compound & case & functional & remark & result \\
\hline
the aqueous cleavage of the B-O bond of BF2-OSi(OH)3 (a cluster model of borosilicate glass) by F⁻ & 3 further explicit waters, etchant at 1 mol/L, associative path & PBE0-D3(BJ)/SMD//B3LYP-D4 & this method missed its lab check & Gibbs energy change ΔG for forming the prereaction complex from the separated reactants at 25 °C 10.8 kJ mol⁻¹; Gibbs free energy of the first intermediate (adduct) relative to the separated reactants at 25 °C -50.3 kJ mol⁻¹; relative Gibbs energy of TS2 (hydrogen transfer, 25 °C, separated reactants as zero) 25.3 kJ mol⁻¹; Gibbs energy ΔG of the 2nd intermediate (addition complex) relative to the infinitely separated reactants at 25 °C -3.2 kJ mol⁻¹; Gibbs energy of the third transition state relative to the separated reactants (B-F forms and B-O breaks, 25 °C) 61.3 kJ/mol; free energy of the product complex with respect to the isolated reactants at 25 °C -67.9 kJ mol⁻¹ \\
HF attack on cluster-modeled low-k organosilicate (Si(CH3)2(OH)-CH3) in water with Si-C bond rupture & microsolvated by 3 additional H2O, c(etchant) = 1 mol/L, dissociative path & ωB97M-V/C-PCM//B3LYP-D4 & this method missed its lab check & Gibbs energy change ΔG for forming the prereaction complex from the separated reactants at 25 °C 21.6 kJ mol⁻¹; Gibbs energy of the first transition state relative to the separated reactants (Si-C breaks and H transfer, 25 °C) 167.3 kJ/mol; ΔG of INT relative to isolated reactants at 25 °C (bond broken, vacated site empty) 122.9 kJ mol⁻¹; ΔG‡(TS2) with respect to the separated reactants for Si–F bond formation at 25 °C 152.3 kJ mol⁻¹; free energy of the product complex with respect to the isolated reactants at 25 °C -102.4 kJ mol⁻¹ \\
aqueous cleavage of the Si-O bond of Si(OH)3-OCH3 (a cluster model of deposited SiO2) by HF with H3O⁺ & 3 additional explicit water molecules, 1 M preassociated etchant, associative pathway & ωB97M-V/C-PCM//B3LYP-D4 & this method missed its lab check & Gibbs energy change ΔG for forming the prereaction complex from the separated reactants at 25 °C 23.6 kJ mol⁻¹; G_rel of the 1st TS (Si–F formation with 3-fold H transfer, 25 °C, separated reactants as reference) 61.9 kJ mol⁻¹; free energy ΔG of the reaction intermediate referenced to infinitely separated reactants (adduct, 25 °C) 8.1 kJ mol⁻¹; ΔG of TS2 vs. separated reactants (Si–O cleavage, 25 °C) 8.4 kJ mol⁻¹; free energy of the product complex with respect to the isolated reactants at 25 °C -12.2 kJ mol⁻¹ \\
reaction of the F⁻ anion with the silicon nitride model compound Si(OH)3-NH2 to break the Si–N bond under aqueous conditions & with 3 extra explicit water molecules and 1 M etchant, via an associative route & ωB97M-V/SMD//B3LYP-D4 & this method missed its lab check & Gibbs energy change ΔG for forming the prereaction complex from the separated reactants at 25 °C 17.5 kJ mol⁻¹; ΔG of TS1 for Si-F bond formation at 25 °C with respect to the separate reactants 37.2 kJ mol⁻¹; Gibbs free energy of the first intermediate (adduct) relative to the separated reactants at 25 °C 30.3 kJ mol⁻¹; relative Gibbs energy of TS2 (hydrogen transfer, 25 °C, separated reactants as zero) 46.0 kJ mol⁻¹; Gibbs energy ΔG of the 2nd intermediate (addition complex) relative to the infinitely separated reactants at 25 °C 26.9 kJ mol⁻¹; free energy of the H-transfer transition state TS3 relative to the isolated reactants at 25 °C 29.8 kJ mol⁻¹ \\
HF-mediated Si–O bond scission in the SiO2 model cluster Si(OH)2F-OSiH3 in water & no further explicit waters, etchant at 1 mol/L, associative path & r2SCAN-D4/SMD//B3LYP-D4 & this method missed its lab check & Gibbs energy change ΔG for forming the prereaction complex from the separated reactants at 25 °C 7.3 kJ mol⁻¹; activation free energy ΔG‡ from the isolated reactants to TS1 at 25 °C (H transfer with formation of the Si-F bond) 82.9 kJ mol⁻¹; Gibbs free energy of the first intermediate (adduct) relative to the separated reactants at 25 °C -1.6 kJ mol⁻¹; relative Gibbs energy of TS2 (hydrogen transfer, 25 °C, separated reactants as zero) 83.1 kJ mol⁻¹; Gibbs energy ΔG of the 2nd intermediate (addition complex) relative to the infinitely separated reactants at 25 °C 20.1 kJ mol⁻¹; free energy of the product complex with respect to the isolated reactants at 25 °C -7.0 kJ mol⁻¹ \\
aqueous cleavage of the Si-O bond of Si(CH2SiH3)(OH)2-OSiH3 (a cluster model of a low-k film or a silane's monolayer) by acid hydrolysis with H3O⁺ & with 3 extra explicit water molecules and 1 M etchant, via an associative route & r2SCAN-D4/SMD//B3LYP-D4 & this method missed its lab check; probably too high, as the hydronium must stay beside the bond & Gibbs energy change ΔG for forming the prereaction complex from the separated reactants at 25 °C 26.8 kJ mol⁻¹; activation free energy ΔG‡ from the isolated reactants to TS1 at 25 °C (H transfer with formation of the Si-O bond) 96.4 kJ mol⁻¹; free energy ΔG of the reaction intermediate referenced to infinitely separated reactants (adduct, 25 °C) 82.8 kJ mol⁻¹; G(TS2) − G(separated reactants) for Si–O bond breaking with H transfer at 25 °C 86.0 kJ mol⁻¹; free energy of the product complex with respect to the isolated reactants at 25 °C 44.8 kJ mol⁻¹ \\
water-induced splitting of the Si–N linkage of Si(NHSiH3)(NH2)2-NHSiH3 (a molecular model of silicon nitride) in aqueous media & +3 explicit H2O, pure H2O, associative & LC-ωPBE-D3(BJ)/SMD//B3LYP-D4 & this method missed its lab check & Gibbs energy change ΔG for forming the prereaction complex from the separated reactants at 25 °C 13.4 kJ mol⁻¹; ΔG of TS1 for Si-O bond formation at 25 °C with respect to the separate reactants 76.9 kJ mol⁻¹; Gibbs free energy of the first intermediate (adduct) relative to the separated reactants at 25 °C -7.3 kJ mol⁻¹; relative Gibbs energy of TS2 (hydrogen transfer, 25 °C, separated reactants as zero) 34.0 kJ mol⁻¹; Gibbs energy ΔG of the 2nd intermediate (addition complex) relative to the infinitely separated reactants at 25 °C 28.7 kJ mol⁻¹; G(INT3, adduct) − G(separated reactants) at 25 °C 10.0 kJ mol⁻¹ \\
the aqueous cleavage of the Si-O bond of Si(OSiH3)(OH)2-OSiH3 (a cluster model of SiO2) by water (helped by F⁻) & 3 further explicit waters, etchant at 1 mol/L, associative path & PBE0-D3(BJ)/SMD//B3LYP-D4 & this method missed its lab check & Gibbs energy change ΔG for forming the prereaction complex from the separated reactants at 25 °C 4.9 kJ mol⁻¹; ΔG of TS1 for Si-O bond formation at 25 °C with respect to the separate reactants 62.9 kJ mol⁻¹; Gibbs free energy of the first intermediate (adduct) relative to the separated reactants at 25 °C 58.1 kJ mol⁻¹; relative Gibbs energy of TS2 (hydrogen transfer, 25 °C, separated reactants as zero) 63.4 kJ mol⁻¹; Gibbs energy ΔG of the 2nd intermediate (addition complex) relative to the infinitely separated reactants at 25 °C 54.6 kJ mol⁻¹; free energy of the H-transfer transition state TS3 relative to the isolated reactants at 25 °C 70.5 kJ mol⁻¹ \\
the aqueous cleavage of the Al-N bond of Al(OH)2(H2O)-NHAl(OH)2(H2O) (a cluster model of AlN) by HF2⁻ with NH4⁺ & 3 further explicit waters, etchant at 1 mol/L, its parts already together, a path on which the metal first binds the new group & ωB97M-V/SMD//B3LYP-D4 & this method missed its lab check; includes the metal's uptake of water; the metal may hold too few waters; forms with a further bridge, which can be much lower, were left out & Gibbs energy change ΔG for forming the prereaction complex from the separated reactants at 25 °C -3.6 kJ mol⁻¹; activation free energy ΔG‡ from the isolated reactants to TS1 at 25 °C (H transfer with formation of the Al-F bond) 17.8 kJ mol⁻¹; G_rel of the 1st intermediate (intact bond, new metal-bound group other than H2O, T = 25 °C, referenced to separated reactants) -37.5 kJ mol⁻¹; ΔG‡(TS2) with respect to the separated reactants for Al–F bond formation at 25 °C -11.2 kJ mol⁻¹; G(INT2) − G(separated reactants) at 25 °C (bond intact, new non-aqua ligand on the metal) -64.9 kJ mol⁻¹; free energy of the third transition state (Al-N bond breaking) with respect to the isolated reactants at 25 °C -23.2 kJ mol⁻¹ \\
Si-Si cleavage reaction between F⁻(aq) and the SiH(SiH3)2-SiH3 cluster model of silicon & with 3 extra water molecules treated explicitly, 1 mol L⁻¹ etchant, direct pathway involving no adduct & r2SCAN-D4/SMD//B3LYP-D4 & this method missed its lab check & Gibbs energy change ΔG for forming the prereaction complex from the separated reactants at 25 °C 31.1 kJ mol⁻¹; Gibbs energy of the first transition state relative to the separated reactants (Si-F forms, Si-O forms and Si-Si breaks, 25 °C) 127.2 kJ/mol; Gibbs energy with respect to the infinitely separated reactants of the intermediate with the bond cleaved and a new group attached to the centre at 25 °C 114.3 kJ mol⁻¹; relative Gibbs energy of TS2 (hydrogen transfer, 25 °C, separated reactants as zero) 109.3 kJ mol⁻¹; free energy of the product complex with respect to the isolated reactants at 25 °C 0.2 kJ mol⁻¹ \\
HF2⁻-mediated Si–Si scission of SiH(GeH3)2-SiH3 (a cluster representing SiGe) in aqueous medium & with 3 extra explicit water molecules and 1 M etchant, via an associative route & LC-ωPBE-D3(BJ)/SMD//B3LYP-D4 & this method missed its lab check & Gibbs energy change ΔG for forming the prereaction complex from the separated reactants at 25 °C 27.8 kJ mol⁻¹; G_rel of the 1st TS (Si–F formation with 2-fold H transfer, 25 °C, separated reactants as reference) 80.0 kJ mol⁻¹; Gibbs free energy of the first intermediate (adduct) relative to the separated reactants at 25 °C 69.5 kJ mol⁻¹; free energy of intermediate 2, with the bond cleaved and a new group on the centre, relative to the isolated reactants at 25 °C 131.3 kJ mol⁻¹; ΔG‡ of TS3 (step with 2 H transfers) with respect to the separated reactants at 25 °C 134.3 kJ mol⁻¹; free energy of the product complex with respect to the isolated reactants at 25 °C -31.2 kJ mol⁻¹ \\
the aqueous cleavage of the In-As bond of InCl2(H2O)-AsH2 (a cluster model of InAs) by HF & 3 further explicit waters, etchant at 1 mol/L, a path on which the metal first binds the new group & ωB97M-V/SMD//B3LYP-D4 & this method missed its lab check; includes the metal's uptake of water; the metal may hold too few waters & Gibbs energy change ΔG for forming the prereaction complex from the separated reactants at 25 °C 14.4 kJ mol⁻¹; activation free energy ΔG‡ from the isolated reactants to TS1 at 25 °C (H transfer with formation of the In-F bond) 30.0 kJ mol⁻¹; G_rel of the 1st intermediate (intact bond, new metal-bound group other than H2O, T = 25 °C, referenced to separated reactants) 16.6 kJ mol⁻¹; relative Gibbs energy of TS2 (hydrogen transfer, 25 °C, separated reactants as zero) 69.1 kJ mol⁻¹; G(INT2) − G(separated reactants) at 25 °C (bond intact, new non-aqua ligand on the metal) 16.0 kJ mol⁻¹; free energy of the product complex with respect to the isolated reactants at 25 °C 19.0 kJ mol⁻¹ \\